{"compound": "CaMg2H6", "space_group": "No. 123", "method": "HSE06 hybrid DFT", "lowest q = 0 optical phonon frequency ν_opt (minus sign if imaginary) [cm^-1]": 155.8}
{"compound": "LaSb2B2N", "space_group": "No. 139", "method": "GGA-PBEsol", "lowest q = 0 optical phonon frequency ν_opt (minus sign if imaginary) [cm^-1]": -34.82}
{"compound": "ZnHfN2", "space_group": "No. 166", "method": "GGA-PBEsol", "lowest q = 0 optical phonon frequency ν_opt (minus sign if imaginary) [cm^-1]": 91.08, "average ε∞": 7.936, "isotropically averaged refractive index n(λ → ∞)": 2.817}
{"compound": "CsAgHfF6", "space_group": "P312", "system": "+6.75% shear strain between [1-100] and [11-20]", "method": "HSE06 hybrid DFT", "lowest q = 0 optical phonon frequency ν_opt (minus sign if imaginary) [cm^-1]": 33.80}
{"compound": "ZrTiGe", "space_group": "No. 189", "method": "GGA-PBEsol", "lowest q = 0 optical phonon frequency ν_opt (minus sign if imaginary) [cm^-1]": 137.9, "basal-plane ρe-ph at 300 K [μΩ·cm]": 82.83, "phonon-limited electrical resistivity ρc at 300 K [μΩ·cm]": 17.48, "λe-ph": 0.194, "conduction-electron mean free path at 300 K [nm]": 6.718}
{"compound": "CuAl2-type RhZr2", "method": "HSE06 hybrid DFT", "lowest q = 0 optical phonon frequency ν_opt (minus sign if imaginary) [cm^-1]": 98.43}
{"compound": "Zr2N2O", "space_group": "No. 139", "method": "r2SCAN meta-GGA", "lowest q = 0 optical phonon frequency ν_opt (minus sign if imaginary) [cm^-1]": 168.1, "average ε∞": 5.298, "mean phonon thermal conductivity κph at a temperature of 300 K [W/(m·K)]": 23.56, "κ_lat ⊥ c at 300 K [W/(m·K)]": 27.77, "average lattice thermal conductivity of the isotopically pure crystal at 300 K [W/(m·K)]": 23.91, "isotropically averaged refractive index n(λ → ∞)": 2.302}
{"compound": "CaIrP", "space_group": "No. 187", "method": "DFT-LDA", "lowest q = 0 optical phonon frequency ν_opt (minus sign if imaginary) [cm^-1]": 150.2}
{"compound": "Ti2AgCu", "space_group": "P4mm", "method": "r2SCAN meta-GGA", "lowest q = 0 optical phonon frequency ν_opt (minus sign if imaginary) [cm^-1]": 150.2}
{"compound": "MoRu2", "space_group": "No. 63", "method": "r2SCAN meta-GGA", "lowest q = 0 optical phonon frequency ν_opt (minus sign if imaginary) [cm^-1]": 99.75}
{"compound": "CuAgZnSiSe4", "space_group": "I-4", "method": "PET-MAD-S 1.6+D3(BJ) (machine-learned potential)", "lowest q = 0 optical phonon frequency ν_opt (minus sign if imaginary) [cm^-1]": 45.56}
{"compound": "In2Al2P3As", "space_group": "No. 115", "system": "lattice parameters set to In2Ga2P3As values", "method": "r2SCAN meta-GGA", "lowest q = 0 optical phonon frequency ν_opt (minus sign if imaginary) [cm^-1]": 53.47}